First-principles data

Task: estimate the rev-vdW-DF2 result for FeNbS4 (space group #187) (ε_biax = +1.5% in the (0001) plane).
Answer: net spin moment 0.25 μ_B/atom

Q: What does GGA-PBE give for MnPt6Ni5 (space group #123) (ε_biax = -1% in the (001) plane)?
A: The net spin moment is 0.76 μ_B/atom.

Q: What does GGA-PBEsol give for Nb2TiVO8 (space group Cm) (-2.4% biaxial strain in the (001) plane, other dimensions held)?
A: The net spin moment is 0.17 μ_B/atom.

Q: What does GGA-PBE give for CdCoTe2 (space group P-4m2)?
A: The net spin moment is 0.00 μ_B/atom.

Q: What does PBE+U give for K2CoP2O7 (space group P-421m)?
A: The net spin moment is 0.00 μ_B/atom.

Q: What does r2SCAN+rVV10 give for Y3TiO6 (space group #189) (ε_biax = -1% in the (0001) plane)?
A: The net spin moment is 0.09 μ_B/atom.

Q: What does GGA-PBE give for CuCrHfSe4 (space group #10) (+2% [001] uniaxial strain)?
A: The net spin moment is 0.42 μ_B/atom.

Q: What does GGA-PBE give for RuCoNi2Al4 (space group #166) (ε_biax = +0.8% in the (0001) plane)?
A: The net spin moment is 0.16 μ_B/atom.

Task: estimate the r²SCAN result for CaAgCoAs2 (space group #119) (ε_biax = -1.5% in the (001) plane, all other strains zero).
Answer: net spin moment 0.00 μ_B/atom

Q: What does GGA-PBE give for VPtSi (space group #216)?
A: The net spin moment is 0.33 μ_B/atom.

Task: estimate the r²SCAN result for MnIrAl2 (space group #123) (at the lattice parameters of MnNiAl2).
Answer: net spin moment 0.44 μ_B/atom

Task: estimate the LDA result for Mn2PAs (space group P-6m2).
Answer: net spin moment 1.12 μ_B/atom